Computed values

fluorinated (-111)-oriented surface of monoclinic-phase HfO2 with fluorine at 18.3 atoms per square nanometre, one impact of a neutral 25 eV Xe atom, incidence ⊥ surface, F 1.14 Å off the incident axis at height 1.0 Å, Hf 1.30 Å off it at depth 0.5 Å, slab T = 0 K, depth from the top host atom (+ below, − above) by r2SCAN molecular dynamics (remark: the total energy wasn't well conserved; one trajectory, not a mean) -> Ek(slab) after 66.1 fs 7.10 eV, Ek(slab) after 90.1 fs 8.29 eV, Ek(slab) after 165.1 fs 6.58 eV, Ek(slab) after 222.1 fs 7.81 eV, Ek(slab) after 249.1 fs 8.13 eV, Ek(slab) after 303.1 fs 7.67 eV
densified form of amorphous SiO2, reaction Si-O + HCl → Si-Cl + H-O of one molecule with one Si-O bond, one site picked for a low-lying product, d(Si–O) = 1.65 Å, ∠Si–O–Si = 123°, attacked Si bound to 4 O, leaving O to 2 Si by r2SCAN+rVV10 (remark: this method missed its lab check on reaction energies; the glass is a bond-switching model) -> ΔrG at 25 °C and gas partial pressures of 1 bar each 0.26 eV, ΔrG at 400 °C and gas partial pressures of 1 bar each 0.81 eV, ΔrG at 900 °C and gas partial pressures of 1 bar each 1.51 eV